Calculated properties

Ag₂MgGeO₄ (Pc) was studied in derived from a search for surface states (r2SCAN+rVV10) (remark: may differ on a face or cut of like energy; a learned potential puts a cut that couldn't be used 0.06 J/m² lower), where its share of the crystal's semilocal gap that the face keeps equals 64 %.
Al₂SiTe (I4̄2d) was studied in derived from a search for surface states (r2SCAN+rVV10) (remark: may differ on a face or cut of like energy), where its share of the crystal's semilocal gap that the face keeps equals 69 %.
Ag2MgGeTe4 (I-4) was studied in derived from a search for surface states (r2SCAN) (remark: may differ on a face or cut of like energy; a learned potential puts a cut that couldn't be used 0.06 J/m² lower), where its share of the crystal's semilocal gap that the face keeps equals 80 %.
Within derived from a search for surface states (r2SCAN), Tl2Pt2O7 (Fd-3m) (remark: may differ on a face or cut of like energy; a learned potential puts a cut that couldn't be used 0.16 J/m² lower) is found to have a share of the crystal's semilocal gap that the face keeps of 11 %.
Ba₂Si₅N₈ (Pmn2₁) was studied in derived from a search for surface states (r2SCAN), where its share of the crystal's semilocal gap that the face keeps equals 79 %.
Cd₂P₃Cl (C2/c) was studied in derived from a search for surface states (r2SCAN+rVV10), where its share of the crystal's semilocal gap that the face keeps equals 100 %.
Within derived from a search for surface states (r2SCAN+rVV10), ordered GaSb₀.₅P₀.₅ (I4̄2d) (remark: may differ on a face or cut of like energy) is found to have a share of the crystal's semilocal gap that the face keeps of 74 %.
orthorhombic lanthanum indium oxide was studied in derived from a search for surface states (r2SCAN) (remark: may differ on a face or cut of like energy), where its share of the crystal's semilocal gap that the face keeps equals 79 %.
Within derived from a search for surface states (r2SCAN), Ag2ZnSnS4 (I-42m) is found to have a share of the crystal's semilocal gap that the face keeps of 100 %.
MgZn3O4 (Cm) was studied in derived from a search for surface states (r2SCAN) (remark: may differ on a face or cut of like energy), where its share of the crystal's semilocal gap that the face keeps equals 88 %.
Ag₂MgSiTe₄ (I4̄) was studied in derived from a search for surface states (r2SCAN+rVV10) (remark: a learned potential puts a cut that couldn't be used 0.07 J/m² lower), where its share of the crystal's semilocal gap that the face keeps equals 63 %.
Within derived from a search for surface states (r2SCAN), Sr₅Ge₂N₆ (C2/c) is found to have a share of the crystal's semilocal gap that the face keeps of 82 %.
TlAgS (Pnma) was studied in derived from a search for surface states (r2SCAN+rVV10), where its share of the crystal's semilocal gap that the face keeps equals 95 %.
TlBSe3 (Cc) was studied in derived from a search for surface states (r2SCAN+rVV10), where its share of the crystal's semilocal gap that the face keeps equals 100 %.
Within derived from a search for surface states (r2SCAN), Mg₂ZnAs₂ (P3m1) (remark: a learned potential puts a cut that couldn't be used 0.22 J/m² lower) is found to have a share of the crystal's semilocal gap that the face keeps of 88 %.
Within derived from a search for surface states (r2SCAN), AuPO4 (C2/c) is found to have a share of the crystal's semilocal gap that the face keeps of 90 %.